DFT results

- C21H14N2O (space group P21, monoclinic): r2SCAN+rVV10 shifted to the HSE06 gap refractive index at 589 nm (at 44° from a) 1.90, refractive index at 589 nm (along b) 1.93, refractive index at 589 nm (at 42° from c) 2.21
- Te2SO7 (space group Pmn21): r2SCAN+rVV10 shifted to the HSE06 gap refractive index at 589 nm (along a) 2.00, refractive index at 589 nm (along b) 2.03, refractive index at 589 nm (along c) 1.99
- BiAlO3 (space group R3m, rhombohedral): r2SCAN shifted to the HSE06 gap + spin-orbit coupling refractive index at 589 nm (across c) 2.39, refractive index at 589 nm (along c) 2.29
- C8H8N4O2S (space group Cc, monoclinic): r2SCAN+rVV10 shifted to the HSE06 gap refractive index at 589 nm (nearly perpendicular to the ab plane) 1.63, refractive index at 589 nm (along b) 1.82, refractive index at 589 nm (at 6° from a) 1.93
- K3Bi5Cu2S10 (space group Pnnm): r2SCAN+rVV10 shifted to the HSE06 gap refractive index at 589 nm (along a) 3.11, refractive index at 589 nm (along b) 3.30, refractive index at 589 nm (along c) 3.37
- Ca2NiIrO6 (space group P21/c): r2SCAN+U shifted to the HSE06 gap refractive index at 589 nm (at 23° from a) 3.21, refractive index at 589 nm (at 60° from c) 3.40, refractive index at 589 nm (at 18° from b) 3.77
- Eu2(CN2)Br2 (space group C2/m, monoclinic): r2SCAN shifted to the HSE06 gap refractive index at 589 nm (at 21° from c) 1.91, refractive index at 589 nm (along b) 1.93, refractive index at 589 nm (at 14° from a) 2.13
- C13H18Cl2FeN4O (space group P1, triclinic): r2SCAN+rVV10 shifted to the HSE06 gap refractive index at 589 nm (at 53° from b) 1.60, refractive index at 589 nm (at 26° from c) 1.66, refractive index at 589 nm (at 43° from a) 1.76
- Na2ZnGe2S6 (space group Cc, monoclinic): r2SCAN shifted to the HSE06 gap refractive index at 589 nm (at 38° from a) 2.21, refractive index at 589 nm (at 49° from c) 2.24, refractive index at 589 nm (along b) 2.25
- BaSrFe4O8 (space group Imm2, orthorhombic): r2SCAN+U shifted to the HSE06 gap refractive index at 589 nm (along a) 2.00, refractive index at 589 nm (along b) 2.02, refractive index at 589 nm (along c) 2.00
- SrEuVO2Br2 (space group I4mm, tetragonal): r2SCAN+U shifted to the HSE06 gap refractive index at 589 nm (across c) 2.10, refractive index at 589 nm (along c) 2.11
- CaCuW2O8 (space group P-1, triclinic): r2SCAN shifted to the HSE06 gap refractive index at 589 nm (at 16° from c) 1.96, refractive index at 589 nm (at 19° from a) 2.14, refractive index at 589 nm (nearly perpendicular to the ac plane) 2.21